Simulation summary

According to optB86b-vdW, a bilayer heterojunction with a MoS2 top layer and a polar CuInP2S6 bottom layer (2×2/1×1 stacking, polar layer strained to match, polarization pointing toward MoS2 on its Cu side) (remark: not checked against measurements) has a vacuum-aligned VBM (upper-side vacuum) of -6.119 eV and a CBM energy referenced to the top-surface vacuum level of -4.793 eV.

According to rev-vdW-DF2 with spin-orbit coupling, AbA-BcB-CbC-BaB-stacked 4-layer MoS2 (bottom-up stacking notation, uppercase anions) (remark: not checked against measurements) has an E_VBM(Γ) − E_vac (top side) of -5.615 eV, a layer 1 character of the valence-band maximum (bottom layer = 1) of 7 %, a layer 2 character of the valence-band maximum (bottom layer = 1) of 33 %, a layer 3 character of the valence-band maximum (bottom layer = 1) of 44 %, a layer 4 character of the valence-band maximum (bottom layer = 1) of 16 % and a vacuum-aligned CBM at fractional position 0.53 along Γ→K (top-side vacuum reference) of -4.643 eV.

According to rev-vdW-DF2, a stack of 5 WSe2 monolayers arranged as AbA BaB AcA BaB AbA (bottom-up stacking notation, uppercase anions) (remark: not checked against measurements) has a vacuum-aligned VBM (upper-side vacuum) of -5.065 eV and a CBM energy referenced to the top-surface vacuum level of -4.023 eV.

At the r2SCAN+rVV10 level, a bilayer heterojunction with a WS2 top layer and a polar CuInP2Se6 bottom layer (2×2 WS2 on the Cu-free side of a 1×1 polar layer, the latter strained to match with its dipole pointing away from the interface) (remark: not checked against measurements) shows a valence band maximum relative to the vacuum above (at Γ in the supercell's folded zone) of -5.909 eV, a layer 1 character of the valence-band maximum (bottom layer = 1) of 6 %, a layer 2 character of the valence-band maximum (bottom layer = 1) of 94 %, a conduction-band minimum (CBM) at Γ in the folded zone, measured from the upper vacuum level of -4.425 eV, a fraction of the CBM probability density in layer 1 from the bottom of 98 % and a fraction of the CBM probability density in layer 2 from the bottom of 2 %.

At the HSE06 on r2SCAN+rVV10 geometries level, a 3-layer stack of GaS in AbbA CaaC AbbA stacking (bottom-up stacking notation, uppercase anions) (remark: not checked against measurements) shows a VBM vs. upper vacuum level (at 0.12 of Γ→M) of -6.352 eV, a layer 1 character of the valence-band maximum (bottom layer = 1) of 24 %, a layer 2 character of the valence-band maximum (bottom layer = 1) of 52 %, a layer 3 character of the valence-band maximum (bottom layer = 1) of 24 %, a conduction band minimum at M relative to the top vacuum level of -3.684 eV and a fraction of the CBM probability density in layer 1 from the bottom of 22 %.

According to HSE06 on r2SCAN+rVV10 geometries, a bilayer heterojunction with a WS2 top layer and a polar CuInP2S6 bottom layer (2×2/1×1 stacking, polar layer strained to match, polarization pointing toward WS2 on its Cu side) (remark: not checked against measurements) has a valence band maximum relative to the vacuum above (at K in the supercell's folded zone) of -6.127 eV, a layer 1 character of the valence-band maximum (bottom layer = 1) of 0.00 %, a layer 2 character of the valence-band maximum (bottom layer = 1) of 100 %, a conduction-band minimum (CBM) at Γ in the folded zone, measured from the upper vacuum level of -4.268 eV, a fraction of the CBM probability density in layer 1 from the bottom of 97 % and a fraction of the CBM probability density in layer 2 from the bottom of 3 %.

At the rev-vdW-DF2 with spin-orbit coupling level, bilayer HfS2 (antiparallel, AbC AcB stacking) (biaxial strain ε = +2%, site order: bottom to top, uppercase = anion) (remark: not checked against measurements) shows an E_VBM(Γ) − E_vac (top side) of -6.540 eV, a layer 1 character of the valence-band maximum (bottom layer = 1) of 62 %, a layer 2 character of the valence-band maximum (bottom layer = 1) of 38 %, a conduction band minimum at M relative to the top vacuum level of -5.273 eV, a fraction of the CBM probability density in layer 1 from the bottom of 32 % and a fraction of the CBM probability density in layer 2 from the bottom of 68 %.

At the optB86b-vdW level, a 5-layer stack of BN in Ab Bc Ab Bc Cb stacking (bottom-up stacking notation, uppercase anions) (remark: not checked against measurements) shows a vacuum-aligned VBM (upper-side vacuum) of -5.863 eV and a CBM energy referenced to the top-surface vacuum level of -1.678 eV.